When hexagonal WMo$_{2}$S$_{6}$ (tungsten molybdenum sulfide) (space group P$\bar{6}$m2) is calculated with BEEF-vdW, the volume is 19.9 Å³ per atom. When trigonal intermetallic TiNbNi$_{2}$Zn$_{2}$ (space group P$\bar{3}$m1) (-1.5% biaxial strain in the (0001) plane) is calculated with SevenNet-l3i5 (machine-learned potential), the energy relative to the unstrained cell is 5.109 meV/atom and the mean in-plane stress, positive in tension is -3.803 GPa. We ran SevenNet-l3i5 (machine-learned potential) on CdHg2ZnTe4 (space group I-4) (+1.6% biaxial strain in the (001) plane) and found that its volume is 35.2 Å³ per atom. We ran r²SCAN on orthorhombic intermetallic Ti$_{2}$Pt$_{3}$ (space group Immm) and found that its formation energy is -0.99 eV per atom.